According to r²SCAN, antimony replacing phosphorus in Ni5InP (No. 123) (1-in-4 replacement) has a substitution energy E_sub of 2.47 eV.